First-principles data

## Al5Sb3Te3 (Pmm2, No. 25), p-type carriers
r²SCAN+SOC results
remark: The undoped crystal's own electrons and holes change the coefficient by 10 μV/K or more up to 10¹⁸ per cm³ at 900 K, and the second set's often at heavier doping and lower temperature too. Those values hang on the gap, and on giving electrons and holes the same relaxation time. r2SCAN usually makes a gap too narrow. HSE06 gives these bands a gap of 1.43 eV
Seebeck coefficient α for a doping density of 1e+18/cm³ at 900 K: 590 μV K⁻¹
Seebeck coefficient α for a doping density of 1e+19/cm³ at 900 K: 424 μV K⁻¹
Seebeck coefficient α for a doping density of 1e+20/cm³ at 900 K: 229 μV K⁻¹
Seebeck coefficient α for a doping density of 1e+21/cm³ at 900 K: 62 μV K⁻¹

## Ba2ZnO3 (C2/c, No. 15), conduction electrons
HSE06+SOC results
Seebeck coefficient α for a doping density of 1e+18/cm³ at 900 K: -520 μV K⁻¹
Seebeck coefficient α for a doping density of 1e+19/cm³ at 900 K: -324 μV K⁻¹
Seebeck coefficient α for a doping density of 1e+20/cm³ at 900 K: -145 μV K⁻¹

## MgGa2TeO6 (C2/c, No. 15), p-type carriers
HSE06+SOC results
Seebeck coefficient α for a doping density of 1e+18/cm³ at 900 K: 829 μV K⁻¹
Seebeck coefficient α for a doping density of 1e+19/cm³ at 900 K: 631 μV K⁻¹
Seebeck coefficient α for a doping density of 1e+20/cm³ at 900 K: 432 μV K⁻¹
Seebeck coefficient α for a doping density of 1e+21/cm³ at 900 K: 231 μV K⁻¹

## dicopper tin trisulfide (Cu2SnS3) (Cc, No. 9), p-type carriers
r²SCAN+SOC results
remark: The undoped crystal's own electrons and holes change the coefficient by 10 μV/K or more up to 10¹⁹ per cm³ at 300 K, up to 10²⁰ at 600 K and up to 10²⁰ at 900 K, and the second set's often at heavier doping and lower temperature too. Those values, of which some even have their sign reversed, hang on the gap, and on giving electrons and holes the same relaxation time. r2SCAN usually makes a gap too narrow. HSE06 gives these bands a gap of 0.57 eV
Seebeck coefficient α for a doping density of 1e+18/cm³ at 900 K: -20 μV K⁻¹
Seebeck coefficient α for a doping density of 1e+19/cm³ at 900 K: -4 μV K⁻¹
Seebeck coefficient α for a doping density of 1e+20/cm³ at 900 K: 132 μV K⁻¹
Seebeck coefficient α for a doping density of 1e+21/cm³ at 900 K: 147 μV K⁻¹

## In2Se3 (Cc), electrons
HSE06+SOC results
Seebeck coefficient α for a doping density of 1e+18/cm³ at 900 K: -405 μV K⁻¹
Seebeck coefficient α for a doping density of 1e+19/cm³ at 900 K: -217 μV K⁻¹
Seebeck coefficient α for a doping density of 1e+20/cm³ at 900 K: -79 μV K⁻¹

## BiV3O9 (C222_1, No. 20), p-type carriers
r²SCAN+SOC results
Seebeck coefficient α for a doping density of 1e+18/cm³ at 900 K: 792 μV K⁻¹
Seebeck coefficient α for a doping density of 1e+19/cm³ at 900 K: 593 μV K⁻¹
Seebeck coefficient α for a doping density of 1e+20/cm³ at 900 K: 394 μV K⁻¹
Seebeck coefficient α for a doping density of 1e+21/cm³ at 900 K: 193 μV K⁻¹

## Bi2OS2 (P4/nmm, No. 129), p-type carriers
r²SCAN+SOC results
remark: The undoped crystal's own electrons and holes change the coefficient by 10 μV/K or more up to 10¹⁸ per cm³ at 600 K and up to 10¹⁹ at 900 K, and the second set's often at heavier doping and lower temperature too. Those values, of which some even have their sign reversed, hang on the gap, and on giving electrons and holes the same relaxation time. r2SCAN usually makes a gap too narrow. HSE06 gives these bands a gap of 0.64 eV
Seebeck coefficient α for a doping density of 1e+18/cm³ at 900 K: -20 μV K⁻¹
Seebeck coefficient α for a doping density of 1e+19/cm³ at 900 K: 211 μV K⁻¹
Seebeck coefficient α for a doping density of 1e+20/cm³ at 900 K: 196 μV K⁻¹
Seebeck coefficient α for a doping density of 1e+21/cm³ at 900 K: 76 μV K⁻¹

## Sr2Pb (Pnma, No. 62), p-type carriers
r²SCAN+SOC results
remark: The undoped crystal's own electrons and holes change the coefficient by 10 μV/K or more up to 10¹⁹ per cm³ at 600 K and up to 10²⁰ at 900 K, and the second set's often at heavier doping and lower temperature too. Those values, of which some even have their sign reversed, hang on the gap, and on giving electrons and holes the same relaxation time. r2SCAN usually makes a gap too narrow. HSE06 gives these bands a gap of 0.12 eV
Seebeck coefficient α for a doping density of 1e+18/cm³ at 900 K: -183 μV K⁻¹
Seebeck coefficient α for a doping density of 1e+19/cm³ at 900 K: -76 μV K⁻¹
Seebeck coefficient α for a doping density of 1e+20/cm³ at 900 K: 204 μV K⁻¹
Seebeck coefficient α for a doping density of 1e+21/cm³ at 900 K: 90 μV K⁻¹

## Al5C3N (P63mc), holes
r²SCAN+SOC results
remark: The undoped crystal's own electrons and holes change the coefficient by 10 μV/K or more up to 10¹⁸ per cm³ at 900 K, and the second set's often at heavier doping and lower temperature too. Those values hang on the gap, and on giving electrons and holes the same relaxation time. r2SCAN usually makes a gap too narrow. HSE06 gives these bands a gap of 1.62 eV
Seebeck coefficient α for a doping density of 1e+18/cm³ at 900 K: 540 μV K⁻¹
Seebeck coefficient α for a doping density of 1e+19/cm³ at 900 K: 552 μV K⁻¹
Seebeck coefficient α for a doping density of 1e+20/cm³ at 900 K: 356 μV K⁻¹
Seebeck coefficient α for a doping density of 1e+21/cm³ at 900 K: 156 μV K⁻¹

## Ba2Bi2S5 (C2/m), holes
r²SCAN+SOC results
remark: The undoped crystal's own electrons and holes change the coefficient by 10 μV/K or more up to 10¹⁸ per cm³ at 900 K, and the second set's often at heavier doping and lower temperature too. Those values hang on the gap, and on giving electrons and holes the same relaxation time. r2SCAN usually makes a gap too narrow. HSE06 gives these bands a gap of 1.28 eV
Seebeck coefficient α for a doping density of 1e+18/cm³ at 900 K: 640 μV K⁻¹
Seebeck coefficient α for a doping density of 1e+19/cm³ at 900 K: 519 μV K⁻¹
Seebeck coefficient α for a doping density of 1e+20/cm³ at 900 K: 327 μV K⁻¹
Seebeck coefficient α for a doping density of 1e+21/cm³ at 900 K: 154 μV K⁻¹

## Sr2ZnAs2 (Cmc2_1, No. 36), p-type carriers
r²SCAN+SOC results
remark: The undoped crystal's own electrons and holes change the coefficient by 10 μV/K or more up to 10¹⁸ per cm³ at 900 K, and the second set's often at heavier doping and lower temperature too. Those values hang on the gap, and on giving electrons and holes the same relaxation time. r2SCAN usually makes a gap too narrow. HSE06 gives these bands a gap of 1.12 eV
Seebeck coefficient α for a doping density of 1e+18/cm³ at 900 K: 541 μV K⁻¹
Seebeck coefficient α for a doping density of 1e+19/cm³ at 900 K: 405 μV K⁻¹
Seebeck coefficient α for a doping density of 1e+20/cm³ at 900 K: 225 μV K⁻¹
Seebeck coefficient α for a doping density of 1e+21/cm³ at 900 K: 96 μV K⁻¹

## lithium hexafluoroaurate (LiAuF6) (R-3, No. 148), conduction electrons
HSE06+SOC results
remark: The electrons are so heavy that they may hop rather than move in bands, which the calculation assumes
Seebeck coefficient α for a doping density of 1e+18/cm³ at 900 K: -901 μV K⁻¹
Seebeck coefficient α for a doping density of 1e+19/cm³ at 900 K: -703 μV K⁻¹
Seebeck coefficient α for a doping density of 1e+20/cm³ at 900 K: -504 μV K⁻¹
Seebeck coefficient α for a doping density of 1e+21/cm³ at 900 K: -304 μV K⁻¹

## silver metasilicate (Ag2SiO3) (P2_12_12_1, No. 19), p-type carriers
r²SCAN+SOC results
remark: The undoped crystal's own electrons and holes change the coefficient by 10 μV/K or more up to 10¹⁹ per cm³ at 900 K, and the second set's often at heavier doping and lower temperature too. Those values, of which some even have their sign reversed, hang on the gap, and on giving electrons and holes the same relaxation time. r2SCAN usually makes a gap too narrow. HSE06 gives these bands a gap of 2.00 eV
Seebeck coefficient α for a doping density of 1e+18/cm³ at 900 K: -188 μV K⁻¹
Seebeck coefficient α for a doping density of 1e+19/cm³ at 900 K: 551 μV K⁻¹
Seebeck coefficient α for a doping density of 1e+20/cm³ at 900 K: 390 μV K⁻¹
Seebeck coefficient α for a doping density of 1e+21/cm³ at 900 K: 201 μV K⁻¹

## Lu2CCl2 (R-3m), electrons
HSE06+SOC results
Seebeck coefficient α for a doping density of 1e+18/cm³ at 900 K: -699 μV K⁻¹
Seebeck coefficient α for a doping density of 1e+19/cm³ at 900 K: -501 μV K⁻¹
Seebeck coefficient α for a doping density of 1e+20/cm³ at 900 K: -303 μV K⁻¹
Seebeck coefficient α for a doping density of 1e+21/cm³ at 900 K: -110 μV K⁻¹

## SeS2 (P1), holes
HSE06+SOC results
Seebeck coefficient α for a doping density of 1e+18/cm³ at 900 K: 755 μV K⁻¹
Seebeck coefficient α for a doping density of 1e+19/cm³ at 900 K: 557 μV K⁻¹
Seebeck coefficient α for a doping density of 1e+20/cm³ at 900 K: 360 μV K⁻¹
Seebeck coefficient α for a doping density of 1e+21/cm³ at 900 K: 173 μV K⁻¹

## CsIOF4 (Pnma, No. 62), p-type carriers
r²SCAN+SOC results
remark: The holes are so heavy that they may hop rather than move in bands, which the calculation assumes
Seebeck coefficient α for a doping density of 1e+18/cm³ at 900 K: 896 μV K⁻¹
Seebeck coefficient α for a doping density of 1e+19/cm³ at 900 K: 697 μV K⁻¹
Seebeck coefficient α for a doping density of 1e+20/cm³ at 900 K: 499 μV K⁻¹
Seebeck coefficient α for a doping density of 1e+21/cm³ at 900 K: 301 μV K⁻¹